DFT results

Compound  System  Theory  Remark  Result
Al(CH3)Br* on Al-terminated D0₂₃ (tI16) ZrAl3(110)  -  rev-vdW-DF2  this method missed its lab check  formation energy relative to Al(s), HBr(g), CH4(g) and H2(g) -1.69 eV
substitutional Zn on an Al site near the amorphous Al2O3/amorphous In3GaZn2O8 interface  0.3 Å into the amorphous In3GaZn2O8 from interface 1, at a site bonded to 5 O, Fermi level at the VBM of amorphous In3GaZn2O8, against hcp Zn and fcc Al  DFT (r2SCAN)  one site in one model; not checked against measurements  defect formation energy E_f for q = 0 5.74 eV; defect formation energy E_f for q = -1 5.99 eV
atomic Rh adsorbed on Al/Rh-terminated RhAl(110) precovered with 4.0 Al(CH3) per nm²  surface cell area 1.01 nm²  optB88-vdW//rev-vdW-DF2  the same calculation in rev-vdW-DF2 missed its lab check on clean surfaces  formation energy relative to Rh(s) -0.57 eV; change in adsorbate binding energy from the clean surface (positive = weakened, negative = strengthened) -1.50 eV
atomic O adsorbed on Si-terminated Mo3Si(110) precovered with 14.8 O per nm²  1.35 nm² cell  r2SCAN+rVV10//rev-vdW-DF2  the same calculation in rev-vdW-DF2 missed its lab check on clean surfaces; the surface itself rearranges; the layer rearranges into a higher form than its reference, and a lower one may exist; the layer has a lower arrangement that the search missed  formation energy relative to H2O(g) and H2(g) -0.68 eV; change in adsorbate binding energy from the clean surface (positive = weakened, negative = strengthened) -0.07 eV
H_i near the interfaces of ZrO2 with a SiO2 interlayer on Si(001)  1.3 Å into the amorphous SiO2 from interface 1, the upper (001) face of Si against SiO2, bonded to 1 O at charge +1, bonded to 1 Si at charge -1, Fermi level at the VBM of Si, against H2 molecules  hybrid DFT (HSE06)  one site in one model; not converged with the cell's size; its depth differs with its charge; not checked against measurements  defect formation energy E_f for q = -1 1.83 eV
OH(ads) on N(CH3)2-precovered Mo(110) with a N(CH3)2 areal density of 2.7 × 10^14 cm⁻²  surface cell area 1.12 nm²  optB88-vdW//rev-vdW-DF2  the same calculation in rev-vdW-DF2 missed its lab check on clean surfaces  formation energy relative to H2O(g) and H2(g) -1.41 eV; change in adsorbate binding energy from the clean surface (positive = weakened, negative = strengthened) 0.06 eV
interstitial O atom close to the interface of amorphous HfO2 with single-layer MoS2  5.5 Å into the amorphous HfO2 from interface 1, bonded to 1 Hf + 1 O at charge +1, bonded to 3 Hf at charge -2, Fermi level at the VBM of monolayer MoS2, against O2 molecules  r2SCAN+rVV10  one site in one model; not checked against measurements  defect formation energy E_f for q = +1 1.03 eV; defect formation energy E_f for q = 0 0.79 eV
near-interface O interstitial at Al2O3 on GaN(0001)  0.0 Å into the GaN from interface 2, the N face, (000-1), of GaN against Al2O3, bonded to 3 Ga at charge +2, bonded to 3 Al at charge -2, Fermi level at the VBM of GaN, against O2 molecules  HISS  one site in one model; includes a wider rearrangement of the stack; the defect moves or rebonds away from this site; its depth differs with its charge; not checked against measurements  defect formation energy E_f for q = +2 -2.98 eV; defect formation energy E_f for q = +1 -0.87 eV
near-interface O vacancy in GeO2/Ge(001)  a-GeO2, 4.8 Å from interface 1, 2-Ge-bonded site, EF at Ge VBM, chemical potential from the O2 molecule  hybrid DFT (HSE06)  one site in one model; not checked against measurements  defect formation energy E_f for q = +1 3.95 eV; defect formation energy E_f for q = 0 3.54 eV; defect formation energy E_f for q = -1 4.84 eV
V_O near the orthorhombic Hf0.5Zr0.5O2(100)/amorphous Al2O3 interface  1.9 Å into the amorphous Al2O3 from interface 2, at a site bonded to 3 Al, Fermi level at the VBM of orthorhombic Hf0.5Zr0.5O2, against O2 molecules  hybrid DFT (HSE06)  one site in one model; a lower structure may be missing; not checked against measurements  defect formation energy E_f for q = +2 -1.24 eV
SiH3SiH2 adsorbate on the Si-terminated (011) surface of IrSi (axis setting b < a < c) precovered with 8.9 Cl atoms per nm²  surface cell area 1.57 nm²  rev-vdW-DF2  this method missed its lab check on clean surfaces  formation energy relative to SiH4(g) and H2(g) -1.22 eV
adsorbed Al(C2H5)(acac) on the mixed Al/Ru-terminated RuAl(110) surface  acac: acetylacetonate  optB88-vdW//rev-vdW-DF2  the same calculation in rev-vdW-DF2 missed its lab check  formation energy relative to Al(s), CH4(g), H2O(g) and H2(g) 2.37 eV